Simulation summary

compound & system & functional & remark & ground-state spin multiplicity \\
\hline
gaseous IrCp(CO) & - & ωB97M-V//ωB97X-D3(BJ) & - & 3 \\
gaseous NiCl2(NMe3) & name: dichloro(trimethylamine)nickel & ωB97M-V//ωB97X-D3(BJ) & - & 3 \\
gaseous TiCpMe2⁺ & cation of: (cyclopentadienyl)dimethyltitanium & ωB97M-V//ωB97X-D3(BJ) & - & 1 \\
gaseous Cu(N(CH3)2)(acac) & acac: acetylacetonate & ωB97M-V//ωB97X-D3(BJ) & - & 2 \\
gaseous Ti(NEt2)2⁺ & rearranged, cation of: bis(diethylamido)titanium & ωB97M-V//ωB97X-D3(BJ) & - & 2 \\
gaseous Fe(iPr-amd) & name: (N,N'-diisopropylacetamidinato)iron & ωB97M-V//ωB97X-D3(BJ) & a ground state's spin is unsure & 6 \\
gaseous CH2I⁺ & cation of: iodomethyl radical & ωB97M-V//ωB97X-D3(BJ) & - & 1 \\
gaseous NiF⁻ & anion of: nickel monofluoride & ωB97M-V//ωB97X-D3(BJ) & a ground state's spin is unsure; an electronic state is unsure & 3 \\
gaseous GeMe2I⁺ & cation of: iododimethylgermanium & ωB97M-V//ωB97X-D3(BJ) & - & 1 \\
gaseous MoCl2Br3⁻ & anion of: tribromodichloromolybdenum & ωB97M-V//ωB97X-D3(BJ) & - & 3 \\
gaseous WF3(NH2)⁻ & anion of: amidotrifluorotungsten & ωB97M-V//ωB97X-D3(BJ) & - & 2 \\
gaseous FeCl(CO)2⁺ & cation of: dicarbonylchloroiron & ωB97M-V//ωB97X-D3(BJ) & - & 5 \\
gaseous Mo(CH2CHCH2)4 & - & ωB97M-V//PBE0-D3(BJ) & - & 1 \\
gaseous WCl5(PH3) & - & ωB97M-V//PBE0-D3(BJ) & - & 2 \\
gaseous MoBr2(CO)4⁺ & cation of: dibromotetracarbonylmolybdenum & ωB97M-V//ωB97X-D3(BJ) & - & 2 \\
gaseous Cr(CO)3⁺ & cation of: tricarbonylchromium & ωB97M-V//ωB97X-D3(BJ) & - & 6 \\
gaseous Ta(NtBu)F⁻ & anion of: (tert-butylimido)fluorotantalum & ωB97M-V//ωB97X-D3(BJ) & - & 2 \\
gaseous Co(mmp)3 & mmp: 1-methoxy-2-methyl-2-propoxo & ωB97M-V//PBE0-D3(BJ) & a ground state's spin is unsure & 5 \\
gaseous CoCp(OH2)⁻ & rearranged, anion of: aqua(cyclopentadienyl)cobalt & ωB97M-V//ωB97X-D3(BJ) & - & 2 \\
gaseous V(SH)⁺ & cation of: (sulfanyl)vanadium & ωB97M-V//ωB97X-D3(BJ) & - & 4 \\
gaseous WSCl2⁺ & cation of: dichlorosulfidotungsten & ωB97M-V//ωB97X-D3(BJ) & - & 2 \\
gaseous HfEt2 & - & ωB97M-V//PBE0-D3(BJ) & - & 1 \\
gaseous WO(OH)⁻ & anion of: hydroxooxotungsten & ωB97M-V//ωB97X-D3(BJ) & a ground state's spin is unsure & 3 \\
gaseous Rh(MeCp)⁻ & anion of: (methylcyclopentadienyl)rhodium & ωB97M-V//ωB97X-D3(BJ) & - & 4 \\
gaseous Mo(OAc)3 & name: tris(acetato)molybdenum & ωB97M-V//ωB97X-D3(BJ) & - & 4 \\
gaseous MoO2⁺ & cation of: molybdenum dioxide & ωB97M-V//ωB97X-D3(BJ) & - & 2 \\
gaseous SnH2(OMe)⁺ & cation of: dihydrido(methoxo)tin & ωB97M-V//ωB97X-D3(BJ) & - & 1 \\
gaseous TaBr2 & - & ωB97M-V//PBE0-D3(BJ) & a ground state's spin is unsure & 4 \\
gaseous CrCl⁺ & cation of: chromium monochloride & ωB97M-V//ωB97X-D3(BJ) & - & 5 \\
gaseous TaO2⁻ & anion of: tantalum dioxide & ωB97M-V//ωB97X-D3(BJ) & - & 1 \\
gaseous SnH2 & - & ωB97M-V//PBE0-D3(BJ) & - & 1 \\
gaseous Ir(OMe)2 & name: dimethoxoiridium & ωB97M-V//ωB97X-D3(BJ) & a ground state's spin is unsure & 2 \\